DFT results

monoclinic MgPb₃TeSe₃ (Pm) by PET-OMAD-S (machine-learned potential) => bulk modulus 37 GPa
trigonal Ca₂Al₂Te₅ (P3̄m1) by r2SCAN+D3(BJ) => bulk modulus 28 GPa
rhombohedral Ba₂AuN (R3̄m) by PBEsol => bulk modulus 43 GPa
rhombohedral Zn₂Cd₃S₃Te₂ (R3m) by r²SCAN => bulk modulus 54 GPa